Simulation summary

## Cu4RhNb in F-43m, at 9 GPa
r2SCAN-L results
average volume per atom: 12.4 Å^3/atom

## magnesium metaphosphate in P-31m
r2SCAN+D3(BJ)-ATM results
direction-averaged hole mass m_h (harmonic mean): 2.642 m_0

## GaLaSe2 in P2_1, at 4 GPa
AM05 results
average volume per atom: 22.7 Å^3/atom

## ZrSc2N3 in Immm
rMS-RPBEl results
D(E) averaged from about 0.2 eV below to about 0.2 eV above E_F: 0.186 states/eV per atom